Computed values

formula, space group, case, functional, remark, result, measured
Al4TeSeS2, -, two-dimensional (2D) nanosheet, HSE06@PBE, doubtful, CBM depth below vacuum 3.62 eV, -
IrO2, P42/mnm, -, revPBE, -, N(E) within ~0.2 eV of EF 0.517 states/eV per atom, -
ordered MoSe0.5Te1.5, P3m1, under biaxial strain of +0.75% in the (0001) plane, HSE06@PBE, -, theoretical band gap 0.83 eV, -
CoNi3Si4, R3, -, PBEsol, -, N(E) within ~0.2 eV of EF 0.272 states/eV per atom, -
CoNiZnSn, P4mm, -1.2% biaxial strain in the (001) plane, SCAN, -, magnetization M 0.33 μ_B/atom, -
GeC, Pnnm, -, SevenNet-l3i5 (machine-learned potential), without LO-TO splitting, top zone-centre optical mode 1009 cm^-1, -
CoSn, P63/mmc, -, PBE, -, magnetization M 0.41 μ_B/atom, -
ordered Ga0.5Al0.5Sb, R3m, under biaxial strain of +2.4% in the (0001) plane, PET-OMAD-S (machine-learned potential), -, atomic volume 29.9 Å³/atom, -
Ta2CS, R-3m, -1.2% biaxial strain in the (10-10) plane, PBEsol, -, N(E) within ~0.2 eV of EF 0.323 states/eV per atom; ⟨vF⟩ 5.826 10⁵ m/s; elastic strain energy 5.394 meV/atom; mean in-plane stress σ∥ (positive = tensile) -5.432 GPa, -
TiSiO4, C2, under biaxial strain of +1% in the (001) plane, PBEsol, -, theoretical band gap 3.83 eV, -
BaCaHfZrO6, Pmmm, at 3 GPa, PBE0@PBE, -, "theoretical direct gap Eg,dir 6.083 eV", -
TiWGe, P-62m, under biaxial strain of -1% in the (11-20) plane, optB88-vdW, -, N(E) within ~0.2 eV of EF 0.853 states/eV per atom, -
MnPtGe, P63/mmc, ferromagnetic order, PBE, -, atomic volume 15.2 Å³/atom, -
fluorite-type SnO2, -, lattice fixed to that of ZrO2, PBEsol, -, "theoretical direct gap Eg,dir 1.620 eV", "unstrained SnO2 (tetragonal, P42/mnm): band gap 3.54 eV (300 K)"
TiGe, Fm-3m, -, MACE-MPA-0 (machine-learned potential), -, G_VRH 45.39 GPa; VRH-averaged elastic modulus E 121.8 GPa; C11 305.0 GPa; C12 39.54 GPa; C44 17.69 GPa; VRH Poisson's ratio 0.342, -
stishovite (SiO2), P42/mnm, -, PET-OMat-S (machine-learned potential), -, B0 266 GPa, "bulk modulus 306 GPa (stishovite, 300 K)"
γ-Fe2SiO4, Fd-3m, under biaxial strain of -1.5% in the (001) plane, PBE, -, N(E) within ~0.4 eV of EF 0.421 states/eV per atom; spin polarization near EF -99.73 %; largest single-site spin moment (m_max) 3.578 Bohr magnetons; mean in-plane stress σ∥ (positive = tensile) -5.006 GPa, "unstrained Fe2SiO4 (olivine, Pnma): ordered moment 3.9 μB (for Fe, Fe II site, neutron diffraction)"
Ge2Si, P3m1, -, LAK, "doubtful: the k-points may have missed a band edge, or a crossing of bands", average electron effective mass 0.32 m_e, -
VFe3P4O16, Pm, -, PBE+U, -, largest single-site spin moment (m_max) 4.330 Bohr magnetons, -
SnSi2Ge3, I-4m2, -, PBE, -, length of lattice vector a 4.088 Å; c-axis lattice parameter 17.48 Å; crystallographic density Dx 4.466 g/cm³; average nearest-neighbour interatomic distance 2.481 Å, -
IrAl3, P-6m2, -, r2SCAN+rVV10, -, atomic volume 15.0 Å³/atom, -
TiSiC2, P3m1, under biaxial strain of -1% in the (0001) plane, HSE06+D3(BJ), -, "theoretical direct gap Eg,dir 1.909 eV", -
MnNbGe2, P21, -, PBEsol, -, atomic volume 15.0 Å³/atom, -
ordered Mg0.25Zn0.75O, I-42m, under biaxial strain of +1.5% in the (100) plane, PBE, -, elastic strain energy 1.566 meV/atom; mean in-plane stress σ∥ (positive = tensile) 1.407 GPa, -